Simulation summary

When the reaction Ru(acac)3* → Ru(acac)2* + acac* on Ru(0001) precovered with 12.6 Si per nm² (1.59 nm² cell, acac: acetylacetonate) is calculated with r2SCAN+rVV10//rev-vdW-DF2 (remark: the same calculation in rev-vdW-DF2 missed its lab check on clean surfaces' barriers; the layer has a lower arrangement that the search missed; the search may have missed a lower arrangement of the layer; the path may rise further; only an estimate, as no saddle converged), the energy of the transition state relative to the gas-phase reactant is -0.34 eV.
When the reaction CH3CH(CH3)OH* → CH3CH(CH2)OH* + H* on Mo(110) precovered with 5.3 Br per nm² (1.12 nm² cell) is calculated with RPBE//rev-vdW-DF2 (remark: any barrier to entering the layer is left out), the energy of the transition state relative to the gas-phase reactant is 1.47 eV.
We ran rev-vdW-DF2 on the reaction Rh(EtCp)(cod)* → Rh(EtCp)* + cod* on Rh(211) precovered with 1.1 (EtCp) per nm² (1.78 nm² cell, cod: 1,5-cyclooctadiene) (remark: this method missed its lab check on clean surfaces' barriers; DFT didn't follow the whole path) and found that its energy of the transition state relative to the gas-phase reactant is -2.49 eV.
We ran r2SCAN+rVV10//rev-vdW-DF2 on HCHO* dissociation to CH2* and O* on the Ir(111) surface at a Cp precoverage of 1.9 nm⁻² (periodic surface cell of 1.61 square nanometres) (remark: the same calculation in rev-vdW-DF2 missed its lab check on clean surfaces' barriers; the layer has a lower arrangement that the search missed; any barrier to entering the layer is left out) and found that its energy of the transition state relative to the gas-phase reactant is -0.19 eV.